Crystal & Case & Theory & Remark & Result \\
\hline
•N≡Ga3 dangling bond with an added F, near the interface of SiO$_2$ on polar-face GaN & interface 2 (SiO$_2$ on N-polar GaN(000$\bar{1}$)), 1.1 Å into the GaN & HSE06 hybrid DFT & one site in one model; the site was built around H, so may be tight; a lower structure may be missing; the passivant doesn't stay bonded at the defect; the defect moves or rebonds away from this site; not checked against measurements & binding energy (positive if bound) relative to a free F atom (charge -1 before and after) 1.74 eV; binding energy (positive if bound) relative to a free F atom (Fermi level at the CBM of GaN) 2.71 eV \\
model 3 of an F-containing O vacancy near the interface of SiO$_2$ on Si(001) & a-SiO$_2$ side of interface 1, d = 0.4 Å & HISS & one site in one model; not checked against measurements & binding energy (positive if bound) relative to a free F atom (charge +1 before and after) 7.65 eV; binding energy (positive if bound) relative to a free F atom (Fermi level at the VBM of Si) 5.29 eV \\